1. AgYTe2 (No. 164): r²SCAN+rVV10 calculated bandgap 0.8 eV
2. CsCo2F7 (No. 13): r²SCAN+U E_form -2.4 eV/atom
3. YMoI4Br2 (No. 5): r²SCAN+rVV10 (remark: the magnetic order is undecided) largest atomic magnetic moment 2.22 μB, magnetization 0.09 T, energy gain of the FM state over the most stable alternative spin configuration -7.9 meV per magnetic atom
4. CmPS (Pnma): r²SCAN+rVV10 compression modulus 89 GPa
5. ordered LaBr0.5Cl2.5 (No. 6): HSE06 calculated smallest direct gap 5.43 eV
6. Cs2Po (No. 62): r²SCAN+rVV10 E_form -1.1 eV/atom
7. Cs2PdF7 (No. 139): r²SCAN E_form -2.1 eV/atom
8. MoO(PO4) (No. 9): r²SCAN+U ρ 3.96 g/cm3, decomposition energy (negative if stable) 6 meV per atom; vs measured: MoO(PO4) (P4/n): density 4.19 g/cm³ (single crystal, X-ray density, X-ray diffraction)